First-principles data

Q: What does harmonic transition-state theory on rev-vdW-DF2 give for the reaction Rh(acac)3* + O* → Rh(CH3C(O)CHC(CH2)O)(acac)2* + OH* on Rh(100) (acac: acetylacetonate) (remark: this method missed its lab check on barriers)?
A: The log10 of the forward rate coefficient in s⁻¹ per surface site at 200 °C, for unit coverages of the reactants is 4.3, the log10 of the forward rate coefficient in s⁻¹ per surface site at 300 °C, for unit coverages of the reactants is 5.8, the log10 of the forward rate coefficient in s⁻¹ per surface site at 400 °C, for unit coverages of the reactants is 6.8 and the log10 of the reverse rate constant in s⁻¹ at 300 °C, per site at unit coverages is -10.2.

Q: What does harmonic transition-state theory on r2SCAN+rVV10//rev-vdW-DF2 give for H2O* → OH* + H*, Ru(10-15), 2.4 Me-amd nm⁻² precoverage (1.69 nm² cell, Me-amd: N,N'-dimethylacetamidinate) (remark: the same calculation in rev-vdW-DF2 missed its lab check on clean surfaces' barriers)?
A: The 200 °C forward rate constant, log10(k/s⁻¹) is 7.0, the 300 °C forward rate constant, log10(k/s⁻¹) is 8.0, the 400 °C forward rate constant, log10(k/s⁻¹) is 8.7 and the log10 of the reverse rate constant in s⁻¹ at 300 °C, per site at unit coverages is 0.6.

Task: estimate the harmonic transition-state theory on optB88-vdW//rev-vdW-DF2 result for the elementary step cyclo[CCCHCH(O)CHCH]* + O* -> cyclo[CCCHCCH(O)CH]* + OH* on the Ir(100) surface (remark: the same calculation in rev-vdW-DF2 missed its lab check on barriers).
Answer: log10 of the forward rate coefficient in s⁻¹ per surface site at 200 °C, for unit coverages of the reactants -2.0, log10 of the forward rate coefficient in s⁻¹ per surface site at 300 °C, for unit coverages of the reactants 0.6, log10 of the forward rate coefficient in s⁻¹ per surface site at 400 °C, for unit coverages of the reactants 2.4 and log10 of the reverse rate constant in s⁻¹ at 300 °C, per site at unit coverages 8.9

Task: estimate the harmonic transition-state theory on rev-vdW-DF2 result for the reaction MoH2Cp2* → MoHCp2* + H* on Mo(321) precovered with 10.8 H per nm² (surface cell area 1.67 nm²) (remark: this method missed its lab check on clean surfaces' barriers; an adsorbate's ring lies on the surface, and has nearly left its metal; may be too fast, as any rise to the separated fragments isn't counted).
Answer: 200 °C forward rate constant, log10(k/s⁻¹) 12.4, 300 °C forward rate constant, log10(k/s⁻¹) 12.5 and 400 °C forward rate constant, log10(k/s⁻¹) 12.5